DFT results

Within r2SCAN on r2SCAN+rVV10 geometries, the reaction Al-O + NH3 → Al-NH2 + H-O of one molecule with one Al-O bond in amorphous-phase Zr2Al2O7 (at one 1.79 Å bond selected for low product energy, attacked Al coordinated by 4 O, leaving O by 2 Al and 1 Zr, its other bonds at 112° and 135° to the breaking bond) (remark: barely checked against measurements; a learned potential made the glass; other bonds change too; probably about 0.2 eV too low, to judge by coupled cluster on molecules; the search is unsure in glasses with a metal; includes the molecule's move from another atom, where it may react more easily; the attacked bond doesn't fully break) is found to have an energy barrier relative to the most stable pre-reaction complex at the bond of 1.00 eV.
Within ωB97M-V//r2SCAN+rVV10, the reaction O-H* + Ru(EtCp)(dmpd) → O-Ru(dmpd)* + EtCpH (first ligand exchange; dmpd = 2,4-dimethylpentadienyl) on SiO2(101) surface (α-cristobalite) bearing 4.9 OH/nm² as single silanols (1.63 nm² supercell) (remark: r2SCAN+rVV10 missed its lab check on barriers) is found to have a forward reaction barrier from the adsorbed state of 2.00 eV, a ΔE‡ measured from the infinitely separated reactants of 0.84 eV, a reverse activation barrier measured from the adsorbed final state of 0.78 eV and an overall energy barrier including desorption (largest rise from any state to a later one) of 2.88 eV.
Within RPBE//r2SCAN+rVV10, the etch step (*N)2(*NH)SiF + COF2(g) → (*N)2SiF2 + *NH(COF) (COF2 breaking the Si-N back bond (to *NH)) on (0001) surface of β-Si3N4 with 6.0 NH2 nm⁻² and 6.0 NH nm⁻² (1.50 nm² supercell) (remark: r2SCAN+rVV10 missed its lab check on barriers) is found to have an intrinsic barrier from the adsorbed state of 3.31 eV, a relative energy of the transition state, with the separated reactants as zero of 3.35 eV, a backward reaction barrier of 0.47 eV and an overall activation energy, taken as the largest climb from any state to a later one of 3.35 eV.
Within ωB97M-V//r2SCAN+rVV10, the reaction MoO2Br2 → MoO2Br* + Br* on amorphous WO3 slab with a surface OH density of 4.1 per nm², modeling the native oxide on tungsten (surface cell area 1.46 nm²) (remark: r2SCAN+rVV10 missed its lab check on barriers; a lower path may exist; a structure isn't fully relaxed; one patch of a glass that a learned potential made; the saddle may be that of another motion) is found to have a transition-state energy relative to the adsorbed state of 0.44 eV and a transition-state level, with the zero of energy at the separated reactants of -0.33 eV.